Calculated properties

Q: What does DFT (r2SCAN) give for LaZn₄Ga₂ (Cmmm, No. 65)?
A: The free-carrier plasma energy without interband screening is 5.64 eV, the minimum principal-axis bare plasma energy ħω_p,min is 5.42 eV, the lowest plasmon frequency is 12.99 eV, the negative of the ratio of the real to the imaginary part of the permittivity at 633 nm is 0.01, the opaque-surface solar absorptance α_sol is 36 % and the fraction of daylight transmitted by a 10-nm-thick film is 15 %.

Task: estimate the DFT (r2SCAN) result for La4PdIn3 (P4/mmm).
Answer: first-neighbor distance r(La–Pd) 3.17 angstrom and first-neighbor distance r(La–In) 3.44 angstrom

Task: estimate the r2SCAN+U result for Y₂NiMnO₆ (YNMO) (C2/m, No. 12).
Answer: Y-site V_zz -8.94 ×10²¹ V/m², η of the EFG at Y 0.60, Ni-site V_zz 2.60 ×10²¹ V/m², η of the EFG at Ni 0.11, magnitude of e²qQ/h at the Ni site 10.2 MHz and highest NQR transition frequency for Ni 5.10 MHz

Task: estimate the r2SCAN+rVV10 result for Ba₃SrAs₂N (Immm, No. 71).
Answer: Ba 5d projected DOS at the Fermi level (states/eV per Ba atom) 0.12, Sr 4d projected DOS at the Fermi level (states/eV per Sr atom) 0.064, As 4s projected DOS at the Fermi level (states/eV per As atom) 0.003, As 4p projected DOS at the Fermi level (states/eV per As atom) 1.18 and N 2p projected DOS at the Fermi level (states/eV per N atom) 0.70

Task: estimate the DFT (r2SCAN) result for Y₂Pt₄Ge₃Si (P4̄m2, No. 115).
Answer: volume per atom 18.1 Å³/atom

Q: What does DFT (r2SCAN) give for Fe₄Ni₃ (P6/mmm, No. 191)?
A: The interband imaginary permittivity ε″ at 0.5 eV is 53, the interband imaginary permittivity ε″ at 0.75 eV is 33, the interband imaginary permittivity ε″ at 1 eV is 29, the interband imaginary permittivity ε″ at 1.25 eV is 26, the interband imaginary permittivity ε″ at 1.5 eV is 31 and the interband imaginary permittivity ε″ at 2 eV is 23.

Q: What does DFT (r2SCAN) give for Sc₆FeIn₂ (P6̄2m, No. 189) (remark: metallic, and in good metals electrons carry most of the heat)?
A: The bulk modulus divided by modulus of rigidity is 1.91, the longitudinal acoustic velocity is 5.04 km/s, the v_t is 2.80 km/s, the average sound velocity is 3.12 km/s, the θ_D is 329 K and the κ_min is 0.74 W/m·K.

Task: estimate the DFT (r2SCAN) result for PaRu₃Ga₂ (P3̄m1, No. 164).
Answer: D(E_F) with spin-orbit interaction 0.35 per eV per atom

Task: estimate the DFT (r2SCAN) result for La2ZnGa2 (C2/m).
Answer: La 5d orbital occupancy per atom 2.2, normalized first moment of the occupied La 5d projected density of states about E_F -1.74 eV, La 4f orbital occupancy per atom 0.1, normalized first moment of the occupied La 4f projected density of states about E_F -1.05 eV, Zn 3d orbital occupancy per atom 9.9 and normalized first moment of the occupied Zn 3d projected density of states about E_F -7.20 eV

Task: estimate the DFT (r2SCAN) result for LaCu₂In₂ (I4/mmm, No. 139).
Answer: In 5s orbital occupancy per atom 1.1, normalized first moment of the occupied In 5s projected density of states about E_F -5.63 eV, In 5p orbital occupancy per atom 2.3 and normalized first moment of the occupied In 5p projected density of states about E_F -2.73 eV

Q: What does r2SCAN+rVV10 give for La₄SiTeS₂ (P2/m, No. 10)?
A: The interband imaginary permittivity ε″ at 0.5 eV is 17, the interband imaginary permittivity ε″ at 0.75 eV is 9.4, the interband imaginary permittivity ε″ at 1 eV is 5.8, the interband imaginary permittivity ε″ at 1.25 eV is 6.5, the interband imaginary permittivity ε″ at 1.5 eV is 7.5 and the interband imaginary permittivity ε″ at 2 eV is 5.6.

Task: estimate the hybrid DFT (HSE06) result for C15H17N3O5 (P21).
Answer: computed E_g^dir 5.37 eV and computed band gap including spin-orbit coupling 5.37 eV

Task: estimate the r2SCAN+rVV10 result for K₃NaTl₂Cl₆ (C2/m, No. 12).
Answer: average QTAIM charge of K 0.85 e, average QTAIM charge of Na 0.90 e, average QTAIM charge of Tl 0.71 e and average QTAIM charge of Cl -0.81 e

Task: estimate the DFT (r2SCAN) result for Sr₃Pd₂Ag₉ (Immm, No. 71).
Answer: real part of the dielectric constant at a wavelength of 633 nm -7.1 and imaginary part of the dielectric constant at a wavelength of 633 nm 7.5

Q: What does DFT (r2SCAN) give for Zr₂Rh₃Pd₃ (Pmmm, No. 47)?
A: The heat of formation is -0.76 eV per atom.

Q: What does DFT (r2SCAN) give for CaCo₅Ge₃ (Cmcm, No. 63)?
A: The Ca 3d projected DOS at the Fermi level (states/eV per Ca atom) is 0.25, the Co 3d projected DOS at the Fermi level (states/eV per Co atom) is 0.59, the Ge 4s projected DOS at the Fermi level (states/eV per Ge atom) is 0.028 and the Ge 4p projected DOS at the Fermi level (states/eV per Ge atom) is 0.28.